HSE gives NaBa2AlO4 (Pnma) a computed E_gap of 4.15 eV.
r²SCAN predicts that the (103) surface of Be4Si3C5 (I-4m2) (remark: may be polar) has a surface formation energy of 2.49 J m-2.
r²SCAN gives Tb15PdP14 (I4/m) a crystallographic density Dx of 6.99 g cm⁻³, a signed distance to the hull of all other phases (positive above) of 21 meV atom⁻¹ and a density of states at the Fermi level of 0.15 per eV per atom.
r²SCAN gives CuCrTi2S6 (Cm, No. 8) a highest magnetic moment on any atom of 2.66 Bohr magnetons, a μ_0M_s of 0.00 T and a lowest energy among non-FM spin configurations, referenced to FM of -4 meV per magnetic atom.
r²SCAN predicts that AlZr3Ge2Te3 (Pmmn, No. 59) has a magnetization M of 0.00 μ_B/atom.
HSE predicts that double perovskite calcium magnesium tungstate has an ion-clamped dielectric constant of 3.84, a frequency of the softest optical mode at the Brillouin-zone center of 91 cm^-1 and a highest zone-centre phonon wavenumber with the longitudinal-optical (LO) correction of 850 cm^-1.
r²SCAN predicts that Al2PI2Br (I-42d, No. 122) has a crystallographic density Dx of 3.68 g cm⁻³, a signed distance to the hull of all other phases (positive above) of 45 meV atom⁻¹ and an energy of cohesion of 3.23 eV atom⁻¹.
r²SCAN predicts that Bi2Si4O11 (P1) has a ΔEf of -2.46 eV atom⁻¹.
r²SCAN gives CdMo4S8 (P6_3/mmc, No. 194) a computed E_gap of 0.49 eV.
r²SCAN predicts that the (110) surface of Rb3NbO4 (P213) has a surface formation energy of 0.27 J m-2.
r²SCAN predicts that a (110) slab of lead pyroarsenate (C2, No. 5) has a surface formation energy of 0.40 J m-2.
r²SCAN predicts that Mn4NiBi4 (P4/mcc, No. 124) has a ΔEf of 0.00 eV atom⁻¹.
r²SCAN predicts that Rb4Sr2ZrNbO7N (P1, No. 1) has a r2SCAN electronic dielectric constant of 3.06.
GGA-PBEsol predicts that RbHf3N4 (P6_3mc, No. 186) has a modulus of elasticity in shear of 88 GPa and a tensile modulus of 223 GPa.
r²SCAN+U ΔSCF, scaled to measurement gives Ba2LuSi2O6F3 (P4/mmm, No. 123) an estimated position of the lowest-energy 4f–5d absorption of trivalent cerium of 3.39 eV.
r²SCAN gives CsNi2B2 (C2/m) a ΔEf of -0.18 eV atom⁻¹.
r²SCAN predicts that Zr2Mn3Ge (R-3m) has a bulk modulus B of 75 GPa.
r²SCAN predicts that Ti13Nb3As12 (R3, No. 146) (remark: the magnetic order is undecided) has a highest magnetic moment on any atom of 0.42 Bohr magnetons, a μ_0M_s of 0.01 T, a magnitude of the spin polarization at the Fermi level of 1 % and a lowest energy among non-FM spin configurations, referenced to FM of 0.0 meV per magnetic atom.
r²SCAN gives Sn6As4OS (Pm, No. 6) an average volume per atom of 24.3 A^3/atom.
r²SCAN gives a (201) slab of Ta2Co5Rh (P4/mmm, No. 123) a surface formation energy of 2.52 J m-2.
r²SCAN gives Lu2SiO4(SO4) (I-4m2, No. 119) a self-trapped hole (STH) binding energy of 0.54 eV, an energy of the self-trapped hole level above the valence band maximum of 1.71 eV and an O-centered hole polaron level depth of 1.71 eV.
r²SCAN predicts that ZnIn6Al2SnN10 (P2_1, No. 4) has a magnetization M of 0.00 μ_B/atom.
r²SCAN predicts that a (001) slab of α-RhBi2 has a WF of 4.32 eV.
r²SCAN+rVV10 gives CaLaSi2Te6 (R3) a modulus of elasticity in shear of 7 GPa and a tensile modulus of 19 GPa.